Computed values

Calculations on geikielite (TiMgO3) (space group R-3, #148) with GW (G₀W₀@r2SCAN) yield a calculated widest band gap in the vicinity of the Fermi level of 5.771 eV and a calculated energy of the lowest unoccupied state relative to the highest occupied state of 5.771 eV. In the lab, TiMgO3 (R-3) shows a band gap of 3.7 eV (298 K). With r2SCAN, we obtain for As4Se3O4 (space group Amm2) a V/N of 16.7 Å³/atom. Calculations on CoNiMn2 (space group P4/mmm) with BLYP yield a total magnetic moment per atom of 2.22 μB per atom. With HSE06, we obtain for the Mo6WNb2 (1 1 0) surface (space group C2/m, #12) (8.4 Å thick film) (remark: doubtful: it includes the strain energy of another functional's geometry) a γ_surf of 3.46 J/m2.